{"compound": "SiO2 (amorphous, dried, strained and exposed Si, free OH: 1.4/nm²)", "system": "surface Si atom (bonded to 4 O, and to P of the adsorbate; 1.5 Å below the adsorbate-free surface's top heavy atom) beside intact adsorbed PH3, at a coverage of 0.69/nm²", "method": "r²SCAN+rVV10", "remark": "one small patch, and a learned potential made the glass; the surface is metastable, as it has a lower form", "minimum bond distance r_min(Si–O) [Å]": 1.68, "longest Si-O bond distance [Å]": 1.75, "distance from surface Si to the bonded P atom of the adsorbate [Å]": 2.36}